Task: estimate the transition-state theory on rev-vdW-DF2//r2SCAN+rVV10 result for the reaction GeH2(g) + Cl* → GeH2Cl* (insertion in a surface bond) at a surface Si atom that is rebonded to a step on stepped Cl-covered Si(001)-(2×1) with SB steps of the rebonded type (4.73 nm² cell) (remark: not checked against measurements).
Answer: log10 of the reaction rate per free site in s⁻¹ from the gas at 1 Torr and 400 °C 1.1, log10 of the reaction rate per free site in s⁻¹ from the gas at 1 Torr and 600 °C 1.3, log10 of the reaction rate per free site in s⁻¹ from the gas at 1 Torr and 800 °C 1.6, log10 of the reaction rate per free site in s⁻¹ from the gas at 1 Torr and 1000 °C 1.7, log10 of the rate constant in s⁻¹ from the adsorbed state at 400 °C 4.7 and log10 of the rate constant in s⁻¹ from the adsorbed state at 600 °C 6.7

Q: What does transition-state theory on HSE06-D3(BJ)//r2SCAN+rVV10 with a ωB97M-V cluster correction give for the etch step (*O)3SnF + HF(g) → (*O)2SnF2···*OH (HF adding across the Sn-O back bond; Sn in place of the reacting Si atom) on SiO2(101) surface in the α-cristobalite phase with a silanol number of 4.9 OH/nm² (single silanols) (1.63 nm² cell) (remark: r2SCAN+rVV10 missed its lab check on barriers)?
A: The log10 of the reaction rate per free site in s⁻¹ from the gas phase at 1 Torr and 250 °C is 4.4 and the log10 of the reaction rate per free site in s⁻¹ from the gas phase at 1 Torr and 600 °C is 3.6.

Task: estimate the transition-state theory on r2SCAN+rVV10 result for the etch step (*C)3SiH + HCl(g) → (*C)2SiHCl + *CH (HCl breaking the Si-C back bond) on SiC (4H polytype, (0001) surface, each top Si singly H-terminated) (0.98 nm² cell) (remark: this method missed its lab check on barriers; on the hexagonally stacked one of this polytype's two terraces).
Answer: log10 of the reaction rate per free site in s⁻¹ from the gas phase at 1 Torr and 25 °C -40.2, log10 of the reaction rate per free site in s⁻¹ from the gas phase at 1 Torr and 250 °C -21.8, log10 of the reaction rate per free site in s⁻¹ from the gas phase at 1 Torr and 600 °C -11.8 and log10 of the rate constant in s⁻¹ for reaction from the adsorbed state at 25 °C -34.1

Q: What does transition-state theory on r2SCAN+rVV10 give for the reaction SiHCl3(g) → SiHCl2* + Cl* (dissociative adsorption; SiHCl2 goes to the Ge atom and Cl to the Si atom) at two neighbouring rebonded atoms at a step's foot (bare Si and bare Ge) on otherwise H-saturated Si(001)(2×1) containing rebonded SB steps (4.73 nm² cell) (remark: this method missed its lab check on barriers)?
A: The log10 of the reaction rate per free site in s⁻¹ from the gas at 1 Torr and 400 °C is 2.1, the log10 of the reaction rate per free site in s⁻¹ from the gas at 1 Torr and 600 °C is 2.0, the log10 of the reaction rate per free site in s⁻¹ from the gas at 1 Torr and 800 °C is 2.0, the log10 of the reaction rate per free site in s⁻¹ from the gas at 1 Torr and 1000 °C is 2.0, the log10 of the rate constant in s⁻¹ from the adsorbed state at 400 °C is 10.4 and the log10 of the rate constant in s⁻¹ from the adsorbed state at 600 °C is 10.8.